Simulation summary

model SiOCH: methylated a-SiO₂, 2.8 Si-CH₃ nm⁻², 1.4 OH nm⁻², reaction [C2H3O2]* + Hf(NMe2)4 → NMe2* + [C2H3O2]Hf(NMe2)3 (Hf(NMe2)4 = tetrakis(dimethylamido)hafnium) at a full inhibitor layer of acetic acid (bound by AcOH + OH* → C2H3O2* + H2O; 0.7 per nm²), in-plane cell area 1.45 nm², pressure of the gas 10 Pa by transition-state theory on rev-vdW-DF2//r²SCAN+rVV10 (remark: not checked against measurements; a higher saddle may lie on the way; an unconfirmed saddle; one patch of a glass that a learned potential made; the slab may have a lower form; with estimated vibrations) => log10 of the surface reaction rate constant relative to the adsorbed state, k in s⁻¹, T = 250 °C -1.8
amorphous Si3N4 with 4.3 NH2 and 4.3 NH per nm², carrying the product of Ru(chd)(CO)3 → Ru(chd)(CO)2* + CO, reaction Ru(chd)(CO)2* + H2 → Ru(chd)(CO)(H2)* + CO (with the co-reactant's H-H bond parted), in-plane cell area 1.16 nm², pressure of the gas 10 Pa by transition-state theory on HSE06-D3(BJ)//r²SCAN+rVV10 (remark: not checked against measurements; a lower path may exist; its edge-sharing tetrahedra may be unusually reactive; one patch of a glass that a learned potential made; the slab has a lower form; with estimated vibrations) => log10 of the surface reaction rate constant relative to the adsorbed state, k in s⁻¹, T = 250 °C -4.3
a-Al₂O₃ with an OH site density of 7.2 sites/nm², reaction APTES → C9H22NO3Si* + H* (by N-H scission; APTES = (3-aminopropyl)triethoxysilane), in-plane cell area 1.11 nm², pressure of the gas 10 Pa by transition-state theory on HSE06-D3(BJ)//r²SCAN+rVV10 (remark: r2SCAN+rVV10 missed its lab check on sticking probabilities; crowded by its periodic images; one patch of a glass that a learned potential made; the slab has a lower form; with estimated vibrations) => log10 of the surface reaction rate constant relative to the adsorbed state, k in s⁻¹, T = 250 °C -2.7
amorphous HfO2 with 6.7 OH per nm², reaction MoO2Cl2 → MoO2Cl* + Cl* at a full inhibitor layer of butanethiol (bound by BuSH + OH* → C4H9S* + H2O; 3.3 per nm²), 1.19 nm² cell, gas at 10 Pa by transition-state theory on HSE06-D3(BJ)//r²SCAN+rVV10 (remark: not checked against measurements; from a constrained structure, not a true saddle; one patch of a glass that a learned potential made; with estimated vibrations) => log10 of the surface reaction rate constant relative to the adsorbed state, k in s⁻¹, T = 400 °C 8.9